DFT results

Q: What does r2SCAN ΔSCF on HSE06 geometries give for the mean line of the regular N atoms inside the GaN in a stack of Si3N4 on the polar faces of GaN (remark: one small model of the interface)?
A: The E_B(N 1s) vs. GaN VBM, calibrated on one measured line is 395.70 eV.

Q: What does HSE06 ΔSCF on r2SCAN+rVV10 geometries give for a surface N atom (bonded to 2 H and Si, and to Hf of the adsorbate; donating an H bond to N; level with the adsorbate-free surface's top heavy atom; one of 2 alike) beside the adsorbed product of the step Hf-N-H* + WF6 → Hf-N-WF5* + HF (earlier: HfCl4 binds at N-H and loses Cl as HCl, then NH3 replaces the grafted group's Cl with NH2, releasing HCl (three times)) on β-Si3N4(0001) surface with 6.0 NH2 and 6.0 NH groups per nm² (surface coverage 0.67 nm⁻²) (remark: its lab check passed, but had no case like this; the product may have lower forms)?
A: The N 1s BE (vs. E_vac of the adsorbate-free surface, one-point calibration to experiment) is 402.66 eV and the N 1s relative binding energy (substrate line set to zero) is 2.23 eV.

Q: What does HSE06 ΔSCF on r2SCAN+rVV10 geometries give for an N atom (bonded to 2 C and Si, and to Si of the surface) of intact adsorbed SiMe3(NMe2) on dried amorphous SiO2 surface with strained, exposed Si and a free OH density of 1.4 nm⁻² (surface coverage 0.69 nm⁻²) (remark: its lab check passed, but had no case like this; one small patch, and a learned potential made the glass; the surface is metastable, as it has a lower form)?
A: The N 1s BE (vs. E_vac of the adsorbate-free surface, one-point calibration to experiment) is 406.21 eV.

Q: What does r2SCAN ΔSCF on r2SCAN+rVV10 geometries give for an N atom (bonded to 3 C, and to Hf of the surface) of intact adsorbed NEt3 on amorphous HfO2 with 6.7 OH per nm² (coverage 0.84 per nm²) (remark: its lab check passed, but had no case like this; one small patch, and a learned potential made the glass)?
A: The N 1s BE (vs. E_vac of the adsorbate-free surface, one-point calibration to experiment) is 403.90 eV.

Task: estimate the r2SCAN ΔSCF on r2SCAN+rVV10 geometries result for a surface N atom (bonded to 4 Al; 2.4 Å below the surface's top heavy atom; one of 12 alike) of AlN(0001) surface with 3/4 of the topmost Al atoms terminated by OH and the remaining 1/4 by H2O (remark: its lab check passed, but had no case like this; the slab has an unscreened polarization field; the surface is metastable, as it has a lower form).
Answer: N 1s binding energy (referenced to the vacuum level, calibrated to one measured line) 401.63 eV and screening component of the substrate-referenced nitrogen 1s binding-energy shift 0.19 eV

Q: What does RPBE ΔSCF on r2SCAN+rVV10 geometries give for an N atom (bonded to 2 C and Mo, and to Ru of the surface; one of 3 alike) of intact adsorbed Mo(NMe2)4 on clean (0001) surface of ruthenium (surface coverage 0.99 nm⁻²) (remark: its lab check passed, but had no case like this)?
A: The N 1s binding energy (referenced to the Fermi level, calibrated to one measured line) is 399.00 eV.

Q: What does HSE06 ΔSCF on r2SCAN+rVV10 geometries give for an N atom (bonded to 2 C and Ti, and to Mg of the surface; N-C 1.46 Å, N-Ti 2.05 Å, N-surface Mg 2.32 Å; one of 2 alike) of intact adsorbed Ti(NMe2)4 on bare MgO(100) (coverage 0.71 per nm²) (remark: its lab check passed, but had no case like this)?
A: The N 1s BE (vs. E_vac of the adsorbate-free surface, one-point calibration to experiment) is 402.41 eV.

Q: What does r2SCAN ΔSCF on r2SCAN+rVV10 geometries give for an N atom (bonded to 3 F, and to Ru of the surface) of intact adsorbed NF3 on clean RuAl(110) slab (surface coverage 1.00 nm⁻²) (remark: its lab check passed, but had no case like this; at best metastable, as a reacted form is lower)?
A: The N 1s binding energy (referenced to the Fermi level, calibrated to one measured line) is 404.08 eV.

Task: estimate the r2SCAN ΔSCF on r2SCAN+rVV10 geometries result for an N atom (in C11H24N3Zr; bonded to 2 C and Zr; accepting an H bond from O; one of 2 alike) of reacted ZrCp(NMe2)3 (turned into C11H24N3Zr (with H from the slab, on O)) on Si(100)-(2×1):H,OH with one of each on every dimer and all OH along the same edge of the row (surface coverage 0.85 nm⁻²) (remark: its lab check passed, but had no case like this; other products may be lower).
Answer: N 1s BE (vs. E_vac of the adsorbate-free surface, one-point calibration to experiment) 402.10 eV

Q: What does LAK ΔSCF on r2SCAN geometries give for an N atom (bonded to 5 Ti at 2.02 to 2.13 Å; 2.7 Å from the defect's centre; 2.3 Å into the electrode from the electrode's outer plane) at Si on Ti's site (0.4 Å outside the electrode's outer plane) in a stack of TiN(001)/monoclinic HfO2(010)/TiN(001) capacitor with excess oxygen (3.7 atoms/nm²) (remark: atoms' shifts narrowly missed their lab check; one small model of the interface)?
A: The N 1s binding energy relative to the Fermi level, calibrated to one measured line is 396.51 eV and the ΔBE of N 1s (reference: mean line inside the electrode, defect absent) is -0.58 eV.

Task: estimate the r2SCAN ΔSCF on r2SCAN+rVV10 geometries result for an N atom (in C6H18N3Sn; bonded to 2 C and Sn, and to Zn of the surface; one of 2 alike) of the adsorbed product of the step O-H* + Sn(NMe2)4 → O-Sn(NMe2)3* + HNMe2 on ZnO(0001) (wurtzite, hydroxylated, 5.6 bridging OH/nm²) (surface coverage 0.92 nm⁻²) (remark: its lab check passed, but had no case like this; the slab has an unscreened polarization field; the slab's own field lowers the top's lines by roughly 0.2 eV against the substrate's; the product may have lower forms).
Answer: N 1s BE (vs. E_vac of the adsorbate-free surface, one-point calibration to experiment) 401.11 eV

Task: estimate the RPBE ΔSCF on r2SCAN+rVV10 geometries result for an N atom (bonded to 2 N, and to 2 Mo of the surface) of intact adsorbed benzotriazole on Mo(110)-(2×1) with 0.5 ML of O in threefold hollow sites (surface coverage 0.89 nm⁻²) (remark: its lab check passed, but had no case like this).
Answer: N 1s binding energy (referenced to the Fermi level, calibrated to one measured line) 400.01 eV

Q: What does r2SCAN ΔSCF on r2SCAN+rVV10 geometries give for a surface N atom (bonded to H and 3 Ga; level with the adsorbate-free surface's top heavy atom) beside reacted EtSH (split into C2H5S (on Ga) and H (on N)) on clean GaN(10-10) slab (surface coverage 1.01 nm⁻²) (remark: its lab check passed, but had no case like this; other products may be lower)?
A: The N 1s BE (vs. E_vac of the adsorbate-free surface, one-point calibration to experiment) is 402.53 eV, the N 1s relative binding energy (substrate line set to zero) is 0.74 eV, the initial-state contribution to the N 1s core-level shift relative to the substrate peak is 0.05 eV and the screening component of the substrate-referenced nitrogen 1s binding-energy shift is 0.69 eV.

Task: estimate the RPBE ΔSCF on r2SCAN+rVV10 geometries result for an N atom (bonded to H, C and N, and to Ti of the surface) of intact adsorbed benzotriazole on bare C54-phase TiSi2(001) (surface coverage 0.64 nm⁻²) (remark: its lab check passed, but had no case like this; the thin slab distorts; the surface is metastable, as it has a lower form).
Answer: N 1s binding energy (referenced to the Fermi level, calibrated to one measured line) 400.64 eV

Task: estimate the RPBE ΔSCF on r2SCAN+rVV10 geometries result for an N atom (bonded to 2 C and Hf; one of 4 alike) of gaseous tetrakis(diethylamido)hafnium (Hf(NEt2)4) (isolated gas-phase molecule) (remark: its lab check passed, but lacked some of these elements).
Answer: N 1s binding energy (referenced to the vacuum level, calibrated to one measured line) 402.45 eV and ΔBE(N 1s) vs. gas-phase NH3 (reference N bonded to 3 H) -3.07 eV

Task: estimate the PBEsol ΔSCF on r2SCAN+rVV10 geometries result for an N atom (bonded to 2 C) of gaseous N,N'-di-tert-butylacetamidine (HtBu-amd) (isolated gas-phase molecule).
Answer: N 1s binding energy (referenced to the vacuum level, calibrated to one measured line) 402.72 eV and ΔBE(N 1s) vs. gas-phase NH3 (reference N bonded to 3 H) -2.80 eV

Task: estimate the r2SCAN ΔSCF on r2SCAN+rVV10 geometries result for an N atom (bonded to 3 C; one of 2 alike) of intact adsorbed 1,3-dimethylimidazol-2-ylidene on clean TiN(100) slab (surface coverage 0.86 nm⁻²) (remark: its lab check passed, but had no case like this; the hole is probably overscreened in this small cell).
Answer: N 1s binding energy (referenced to the Fermi level, calibrated to one measured line) 401.68 eV, N 1s relative binding energy (substrate line set to zero) 4.46 eV and screening component of the substrate-referenced nitrogen 1s binding-energy shift 0.97 eV

Q: What does r2SCAN ΔSCF on r2SCAN+rVV10 geometries give for an N atom (bonded to 2 C and Si, and to Al of the surface) of intact adsorbed SiH3(NEt2) on bare NiAl(110) (coverage 1.08 per nm²) (remark: its lab check passed, but had no case like this)?
A: The N 1s binding energy (referenced to the Fermi level, calibrated to one measured line) is 399.05 eV.

Q: What does PBEsol ΔSCF on r2SCAN+rVV10 geometries give for an N atom (bonded to H, and to O and 2 Al of the surface) of intact adsorbed NH on OH-terminated amorphous Al2O3 (7.2 OH nm⁻²) (surface coverage 0.90 nm⁻²) (remark: one small patch, and a learned potential made the glass; the surface is metastable, as it has a lower form; at best metastable, as a reacted form is lower; a bond of the surface opens)?
A: The N 1s BE (vs. E_vac of the adsorbate-free surface, one-point calibration to experiment) is 404.67 eV.

Q: What does PBEsol ΔSCF on r2SCAN+rVV10 geometries give for an N atom (in C2H6N; bonded to 2 C, and to In of the surface) of the adsorbed product of the step Hf(NMe2)4 → Hf(NMe2)3* + NMe2* on bare InP(110) (coverage 0.68 per nm²) (remark: its lab check passed, but had no case like this; the product may have lower forms)?
A: The N 1s BE (vs. E_vac of the adsorbate-free surface, one-point calibration to experiment) is 402.05 eV.

Q: What does r2SCAN ΔSCF on r2SCAN+rVV10 geometries give for an N atom (in H3NSi3; bonded to 3 Si, and to Ir of the surface) of reacted trisilylamine (split into H3NSi3 (on Ir) and 6 × H (on Ir)) on clean (111) surface of iridium (surface coverage 0.98 nm⁻²) (remark: its lab check passed, but had no case like this; other products may be lower)?
A: The N 1s binding energy (referenced to the Fermi level, calibrated to one measured line) is 397.47 eV.

Q: What does HSE06 ΔSCF on r2SCAN+rVV10 geometries give for an N atom (bonded to N) of gaseous nitrous oxide (N2O) (isolated gas-phase molecule)?
A: The N 1s binding energy (referenced to the vacuum level, calibrated to one measured line) is 408.73 eV and the ΔBE(N 1s) vs. gas-phase NH3 (reference N bonded to 3 H) is 3.21 eV.

Q: What does RPBE ΔSCF on r2SCAN+rVV10 geometries give for an N atom (bonded to C and Mo; one of 2 alike) of gaseous bis(tert-butylimido)bis(dimethylamido)molybdenum (Mo(NtBu)2(NMe2)2) (isolated gas-phase molecule) (remark: its lab check passed, but lacked some of these elements)?
A: The N 1s binding energy (referenced to the vacuum level, calibrated to one measured line) is 401.99 eV and the ΔBE(N 1s) vs. gas-phase NH3 (reference N bonded to 3 H) is -3.53 eV.

Task: estimate the r2SCAN ΔSCF on r2SCAN+rVV10 geometries result for an N atom (in C8H26N4Zr; bonded to H, 2 C and Zr; donating an H bond to O; one of 2 alike) of reacted Zr(NMe2)4 (turned into C8H26N4Zr (with H2 from the slab, on O)) on OH-terminated 4H-SiC(0001) (one OH per surface Si atom) (surface coverage 1.02 nm⁻²) (remark: its lab check passed, but had no case like this; an idealized termination; other products may be lower).
Answer: N 1s BE (vs. E_vac of the adsorbate-free surface, one-point calibration to experiment) 403.83 eV